First-principles data

amorphous InGaZnO₄, Zn atom (bonded to 4 O; 3.42 Å from the defect) at an O vacancy (charge 0; the missing O was bonded to 1 In, 1 Ga and 2 Zn; nearest metals Zn at 1.5 Å, Ga at 2.0 Å, Zn at 2.3 Å, In at 2.9 Å and Ga at 3.3 Å) by DFT (r2SCAN) (remark: such values missed their lab check; a learned potential made the glass; the sign means little, as η is near 1) => electric quadrupole interaction constant C_Q(⁶⁷Zn) 17.3 MHz, asymmetry ηQ of the quadrupole coupling tensor 0.94